B3LYP predicts that HfSn$_{3}$O$_{8}$ (space group P2/m, No. 10) has a theoretical widest gap near the Fermi level of 3.266 eV and a theoretical gap between filled and empty levels of 3.266 eV.
DFT-r2SCAN predicts that MgRuN$_{2}$ (space group R3m, No. 160) has a density of states within about 0.4 eV of the Fermi level of 0.505 states/eV per atom.
DFT-PBEsol predicts that RbK5Cl6 (space group C2/m) has a lattice constant a of 7.684 Å, a lattice constant b of 13.31 Å, a lattice constant c of 7.682 Å, a density of 2.214 g/cm³, a mean distance to the nearest neighbour of 3.096 Å and a β of the conventional cell of 109.5 °.
PBE+D3(BJ) gives a (11-20)-oriented CuInO$_{2}$ surface (space group P3m1, No. 156) (3.5 Å film) an electron affinity of 4.03 eV.
DFT-HSE06 gives Bi$_{3}$SbSeTe$_{5}$ (space group Cm, No. 8) a theoretical smallest direct gap of 0.386 eV.
DFT-PBEsol predicts that Bi substituting for Zn (next to 4 S) in Zn5S3Se2 (space group I-4m2) (1 in 25) (remark: doubtful) has a net spin moment of the cell of 0.250 μB and a largest spin moment on one atom of 0.048 μB.
DFT-PBE predicts that SnCSi$_{6}$ (space group R3m, No. 160) has a theoretical band gap of 0.00 eV.
PBE0@PBE predicts that neutral germanium on the silicon site (site 7 of 7) in Si$_{7}$Ge (space group Cm, No. 8) (32-atom cell) has a theoretical widest gap near the Fermi level of 1.539 eV and a theoretical gap between filled and empty levels of 1.539 eV.
LAK predicts that the (11-20) surface of Al2AsSb (space group R3m) (8.5 Å film) has an ionization energy of 5.29 eV.
DFT-PBEsol predicts that a (100)-oriented PdNiGeSi surface (space group Pmn2$_{1}$, No. 31) (3.4 Å film) has a work function of 4.72 eV.
DFT-PBE predicts that Cu substituting for Pb (site 2 of 2) in Pb2SnS3 (space group P21/m) (1 in 8) has a lattice constant a of 7.299 Å, a lattice constant b of 4.137 Å, a lattice constant c of 10.28 Å, a mean distance from the doped site to its 6 nearest neighbours of 2.791 Å and a change in volume per atom of -2.157 %.
DFT-PBEsol predicts that AuCuSn2 (space group P-3m1) has an elastic constant C13 of 63.66 GPa, an elastic constant C33 of 175.5 GPa and an elastic constant C44 of 43.57 GPa.
DFT-PBEsol predicts that Al substituting for Hg in CdHgPI (space group Pmm2) (12.5% Al) has a lattice constant a of 4.409 Å, a lattice constant b of 4.479 Å, a lattice constant c of 6.345 Å, a mean distance from the doped site to its 2 nearest neighbours of 2.334 Å and a change in volume per atom of -0.360 %.
PET-MAD-S 1.6 (machine-learned potential) gives a (110)-oriented HfTiN$_{2}$ surface (space group P4/mmm, No. 123) (8.7 Å film) a surface energy of 1.33 J/m2.
AM05 gives Ge substituting for Ga (next to 3 As and 1 P) in Ga2Al2PAs3 (space group R3m) (1 in 8) a theoretical widest gap near the Fermi level of 0.749 eV and a theoretical gap between filled and empty levels of 0.000 eV.
SCC-DFTB (tight binding) gives a neutral native silicon interstitial in diamond cubic Si (54-atom cell, from the pure elements) a formation energy of 6.44 eV.